DFT results

DFT-r2SCAN predicts that NaBa$_2$PuO$_6$ (P2$_1$/c, monoclinic) (species: H2O, start: crystal) has an energy given off on taking up H2O of 0.65 eV per molecule and a mass that the first step takes up as H2O of 24.0 %.
DFT-r2SCAN predicts that ErAl$_3$C$_3$ (P6$_3$/mmc, hexagonal) (species: H2O O2) has an energy given off on taking up H2O of 3.49 eV per molecule, a mass that the first step takes up as H2O of 25.4 %, an energy given off on taking up O2 of 10.67 eV per molecule and a mass that the first step takes up as O2 of 22.5 %.
DFT-r2SCAN predicts that U$_4$ZrC$_3$ (R$\bar{3}$m, rhombohedral) (species: H2O) has an energy given off on taking up H2O of 4.12 eV per molecule and a mass that the first step takes up as H2O of 0.7 %.
r2SCAN+rVV10 predicts that Rb$_4$CuO$_2$I$_2$ (Fmmm, orthorhombic) (species: H2O) has an energy given off on taking up H2O of 2.24 eV per molecule and a mass that the first step takes up as H2O of 1.2 %.
r2SCAN+U predicts that Cs2KMnO4 (P21/m) (species: H2O) has an energy given off on taking up H2O of 0.91 eV per molecule and a mass that the first step takes up as H2O of 12.8 %.
r2SCAN+D4 predicts that PSOF$_7$ (P1, triclinic) (species: H2O) has an energy given off on taking up H2O of 1.06 eV per molecule and a mass that the first step takes up as H2O of 4.2 %.
r2SCAN+rVV10 gives CuSi$_2$O$_5$ (Cmc2$_1$, orthorhombic) (species: H2O) an energy given off on taking up H2O of 0.71 eV per molecule and a mass that the first step takes up as H2O of 0.0 %.
r2SCAN+rVV10 predicts that ordered Cs$_{0.5}$Rb$_{0.5}$VH$_3$ (P$\bar{6}$m2, hexagonal) (species: H2O) has an energy given off on taking up H2O of 1.45 eV per molecule and a mass that the first step takes up as H2O of 14.7 %.
r2SCAN+rVV10 gives K2Te3 (Pnma) (species: H2O, start: crystal) an energy given off on taking up H2O of 0.71 eV per molecule and a mass that the first step takes up as H2O of 0.0 %.
DFT-r2SCAN predicts that SrBe$_3$O$_4$ (P$\bar{6}$2c, hexagonal) (species: H2O) has an energy given off on taking up H2O of 1.33 eV per molecule and a mass that the first step takes up as H2O of 10.1 %.